Simulation summary

TiSnPtSe6 (P3m1), +3.6% equibiaxial strain in (0001) by r²SCAN+rVV10 => density of states within about 0.2 eV of the Fermi level 0.244 states/eV per atom, energy relative to the unstrained cell 25.77 meV/atom, mean in-plane stress, positive in tension 4.769 GPa
Sc2PO (R-3m) by PBEsol => density of states within about 0.2 eV of the Fermi level 0.353 states/eV per atom, mean Fermi velocity 5.440 10⁵ m/s, shear modulus (Hill average) 78.43 GPa, Young's modulus (Hill average) 196.5 GPa, elastic constant C11 214.7 GPa, elastic constant C12 87.99 GPa
Ca3GaO (Pm-3m), +0.8% equibiaxial strain in (001) by TM => density of states within about 0.2 eV of the Fermi level 0.685 states/eV per atom
ScIn2Al (P4/mmm), keeping the YIn2Al lattice by vdW-DF2 => density of states within about 0.2 eV of the Fermi level 0.541 states/eV per atom